First-principles data

When S on the O site in YAG (YAG) is calculated with hybrid DFT (HSE06) (remark: this charge state isn't settled), the nearest-neighbour distance dNN of S (neighbour: Al), charge -1 is 2.10 Å and the magnitude of the S displacement from its lattice site for defect charge -1 is 0.20 Å. When S on the N site in ordered In0.125Al0.875N [#8] (an ordered alloy, on the 2a site with 4 Al neighbours at a mean 1.94 Å) is calculated with DD-RSH-CAM, the nearest-neighbour distance dNN of S (neighbour: Al), charge +1 is 2.26 Å and the magnitude of the S displacement from its lattice site for defect charge +1 is 0.07 Å.